Computed values

| compound | system | method | remark | result |
|---|---|---|---|---|
| Pt(111) (clean surface) | reaction MoO2Br2 → MoO2Br* + Br*, slab cell with a surface area of 1.07 nm² | RPBE//r2SCAN+rVV10 | r2SCAN+rVV10 missed its lab check on barriers; its electronic state is in doubt; the adsorbed molecule has a nearly broken bond | activation barrier from the adsorbed state 0.66 eV |
| Ru(0001) (clean surface) | reaction HfCp(NMe2)3 → C11H22HfN3* + H* (by C-H scission; HfCp(NMe2)3 = (cyclopentadienyl)tris(dimethylamido)hafnium) at a full inhibitor layer of pivalic acid (bound by tBuCOOH → C5H9O2* + ½ H2; 3.8 per nm²), less one molecule per cell,, 1.57 nm² supercell, gas pressure 10 Pa | transition-state theory on rev-vdW-DF2//r2SCAN+rVV10 | not checked against measurements; an unconfirmed saddle; assumes that the H is carried off; the inhibitors move aside, over an unknown barrier; with estimated vibrations | log10 of the net rate per site in s⁻¹ at 150 °C, for this reaction in the absence of competing ones -12.6; log10 of the net rate per site in s⁻¹ at 250 °C, for this reaction in the absence of competing ones -11.5; log10 of the net rate per site in s⁻¹ at 350 °C, for this reaction in the absence of competing ones -10.8 |
| amorphous indium gallium zinc oxide with an atomic ratio of In:Ga:Zn = 2:3:1 | O atom (neighbours Ga at 1.87 Å (which has 3 O), Ga at 1.87 Å (4 O), Ga at 1.96 Å (4 O); 3.08 Å from the defect) at an O vacancy (charge +1; the missing O was bonded to 2 In and 2 Ga; nearest metals Ga at 1.8 Å, Ga at 2.1 Å, In at 2.2 Å, In at 2.5 Å and Zn at 3.3 Å) | LAK on r2SCAN geometries | a learned potential made the glass; this form is never the stable one in HSE06 | local s spin magnetization inside the PAW sphere 0.006 electrons; p-electron spin moment of the atom within its PAW sphere 0.038 electrons |
| dissociative electron attachment to gas-phase CrOF₂ yielding O⁻ and CrF₂ | - | CCSD(T)//ωB97X-D3(BJ) | not checked against measurements; some of this molecule's thresholds have a large triples correction | thermodynamic threshold energy at 0 K 3.76 eV |